When the RhTi2 (110) surface [I4/mmm] (t_film = 6.4 Å) is calculated with DFT-r2SCAN, the mean distance to the closest neighbouring atom is 2.589 Å, the slab thickness between the outermost nuclei is 4.280 Å and the shortest nearest-neighbor distance is 2.579 Å.
We ran DFT-PBEsol on Ir substituting for Zn (site 2 of 3) in Zn3Mo2O9 [P21/m] (1 in 6) and found that its calculated energy gap between occupied and unoccupied states is 0.763 eV.
We ran DFT-PBEsol on Ge substituting for Sn (4-fold site) in BaIr2Sn2 [Cmme] (1 in 12) and found that its substitutional energy is 0.0 eV.
We ran DFT-HSE06 on a (001) thin film of AlY3Se2 (thickness ≈ 13 Å, indices referred to the ordered cell, La substituted for the outermost Y) and found that its calculated band gap is 0.0 eV.
We ran SOGGA on a (110) thin film of AlNiP (thickness ≈ 12 Å, indices referred to the ordered cell, Tl substituted for the outermost Al) and found that its density of states N(E) averaged over approximately EF ± 0.2 eV is 0.408 states/eV per atom.
When the (110) surface of W3GeSi5 [I4mm] (9.1 Å film) is calculated with r2SCAN+SOC, the calculated band gap is 0.0 eV.
We ran HSE06+D3 on a nanosheet of beta-copper(I) iodide [P-3m1] (1 monolayer) and found that its calculated band gap is 3.4 eV. In experiments on bulk CuI (F-43m), the band gap is 3.1 eV (approximate value).
We ran DFT-PBEsol on aluminum at the zinc position in melilite-type ZnCa2Si2O7 (1-in-4 replacement) and found that its substitutional energy is -1.6 eV.
When CdCu2GeTe4 [I-42m] is calculated with DFT-r2SCAN, the cell parameter a is 6.183 Å and the unit-cell parameter c is 12.00 Å. When CdCu2GeTe4 (I-42m) is measured, a = 6.14 Å (tetragonal, XRD).
We ran r2SCAN+SOC on ZrRhAl2 [P4/mmm] and found that its density of states N(E) averaged over approximately EF ± 0.4 eV is 0.537 states/eV per atom.
When neutral chromium on the arsenic site in chromium diarsenide [Pnn2] (periodic cell with 36 atoms) is calculated with DFT-PBEsol, the total magnetization of the cell is 0.927 μB and the maximum local spin moment is 2.261 μB.
When a neutral Mg vacancy in MgIr2Sn2 [Pmmn] (30-atom cell) is calculated with DFT-r2SCAN, the density of states N(E) averaged over approximately EF ± 0.4 eV is 0.395 states/eV per atom.